Simulation summary

Task: estimate the DFT-r2SCAN result for orthorhombic ordered CsPbI1.5ClBr0.5 [#38].
Answer: crystal density 4.696 g/cm³, ⟨d_NN⟩ 3.152 angstrom, lattice parameter along the a axis 6.405 angstrom, lattice constant b 12.11 angstrom, c 11.05 angstrom and mean separation ⟨d⟩ between chlorine and its 2 closest neighbors 2.880 angstrom

Q: What does DFT-r2SCAN give for hexagonal HfPtSi [#189]?
A: The crystal density is 13.85 g/cm³, the ⟨d_NN⟩ is 2.556 angstrom, the lattice parameter along the a axis is 6.547 angstrom, the c is 3.892 angstrom and the minimum pair distance r_min around Pt sites is 2.455 angstrom.

Q: What does DFT-r2SCAN give for cubic Mn2FeSn [#216]?
A: The crystal density is 7.918 g/cm³, the ⟨d_NN⟩ is 2.686 angstrom, the lattice parameter along the a axis is 6.202 angstrom and the mean distance d_avg of the 8 nearest atoms from the Sn site is 2.686 angstrom.

Task: estimate the HSE06+D3 result for monoclinic HfRuI2Br4 [#12].
Answer: crystal density 5.335 g/cm³, ⟨d_NN⟩ 2.589 angstrom, lattice parameter along the a axis 7.246 angstrom, lattice constant b 11.86 angstrom, c 6.180 angstrom and angle β between the conventional lattice vectors a and c 92.05 deg

Q: What does DFT-r2SCAN give for TaW2Cr [Imm2]?
A: The crystal density is 16.29 g/cm³, the ⟨d_NN⟩ is 2.669 angstrom, the lattice parameter along the a axis is 3.134 angstrom, the lattice constant b is 4.449 angstrom, the c is 8.786 angstrom and the mean distance d_avg of the 8 nearest atoms from the Cr site is 2.693 angstrom.

Task: estimate the DFT-r2SCAN result for tetragonal ordered Mg0.5Zn0.5Y2ScN [#139].
Answer: crystal density 4.490 g/cm³, ⟨d_NN⟩ 2.506 angstrom, lattice parameter along the a axis 6.901 angstrom, c 8.748 angstrom, mean separation ⟨d⟩ between magnesium and its 12 closest neighbors 3.334 angstrom and mean separation ⟨d⟩ between zinc and its 12 closest neighbors 3.334 angstrom

Q: What does DFT-r2SCAN give for monoclinic InGaB2P3Sb [#8]?
A: The crystal density is 4.772 g/cm³, the ⟨d_NN⟩ is 2.137 angstrom, the lattice parameter along the a axis is 12.42 angstrom, the lattice constant b is 3.612 angstrom, the c is 6.619 angstrom and the angle β between the conventional lattice vectors a and c is 99.39 deg.

Task: estimate the DFT-r2SCAN result for trigonal Pd9InSn2 [#164].
Answer: crystal density 11.33 g/cm³, ⟨d_NN⟩ 2.820 angstrom, lattice parameter along the a axis 5.654 angstrom, c 6.936 angstrom, mean separation ⟨d⟩ between tin and its 12 closest neighbors 2.827 angstrom and mean separation ⟨d⟩ between indium and its 12 closest neighbors 2.832 angstrom

Q: What does DFT-r2SCAN give for Mg2Zn4Se3S2Te [P1]?
A: The crystal density is 4.321 g/cm³, the ⟨d_NN⟩ is 2.418 angstrom, the lattice parameter along the a axis is 6.601 angstrom, the lattice constant b is 7.032 angstrom, the c is 7.051 angstrom and the mean separation ⟨d⟩ between sulfur and its 4 closest neighbors is 2.376 angstrom.

Task: estimate the DFT-HSE06 result for SeO2 [Fdd2].
Answer: crystal density 4.263 g/cm³, ⟨d_NN⟩ 1.683 angstrom, lattice constant b 9.886 angstrom and mean distance d_avg of the 4 nearest atoms from the Se site 1.876 angstrom
Experimentally, SeO2 (downeyite, P42/mbc) has a density of 4.161 g/cm³ (X-ray).

Q: What does DFT-HSE06 give for tetragonal Cs2HgSiSe4 [#82]?
A: The crystal density is 4.907 g/cm³, the ⟨d_NN⟩ is 2.680 angstrom, the lattice parameter along the a axis is 7.825 angstrom, the c is 8.957 angstrom and the mean distance d_avg of the 4 nearest atoms from the Si site is 2.288 angstrom.

Q: What does DFT-r2SCAN give for tetragonal tantalum disilicide [#129]?
A: The crystal density is 8.549 g/cm³, the ⟨d_NN⟩ is 2.567 angstrom, the lattice parameter along the a axis is 3.375 angstrom, the c is 8.085 angstrom and the average first-shell bond length around the Si site is 2.628 angstrom.
Measurements on TaSi2 (P6222) find a density of 9.08 g/cm³.

Q: What does DFT-r2SCAN give for cubic CaLiZrIn [#216]?
A: The crystal density is 4.380 g/cm³, the ⟨d_NN⟩ is 3.147 angstrom, the lattice parameter along the a axis is 7.267 angstrom and the mean distance d_avg of the 8 nearest atoms from the Zr site is 3.147 angstrom.

Task: estimate the DFT-r2SCAN result for tetragonal YTiInAl [#99] (remark: not the ground state).
Answer: crystal density 5.405 g/cm³, ⟨d_NN⟩ 2.916 angstrom, lattice parameter along the a axis 3.538 angstrom, c 6.838 angstrom and mean distance d_avg of the 8 nearest atoms from the Ti site 2.887 angstrom

Task: estimate the DFT-r2SCAN result for tetragonal LaCoBN [#129].
Answer: crystal density 7.256 g/cm³, ⟨d_NN⟩ 1.909 angstrom, lattice parameter along the a axis 3.719 angstrom and mean distance d_avg of the 4 nearest atoms from the Co site 2.102 angstrom

Task: estimate the DFT-r2SCAN result for orthorhombic Pt4Ge [#65].
Answer: crystal density 17.59 g/cm³, ⟨d_NN⟩ 2.507 angstrom and mean separation ⟨d⟩ between platinum and its 2 closest neighbors 2.511 angstrom